According to r2SCAN, Pd₅K (space group P6/mmm) has a ρ of 8.52 g/cc, a crystal binding energy relative to isolated atoms of 3.51 eV/atom and a DOS at EF of 0.873 per eV per atom.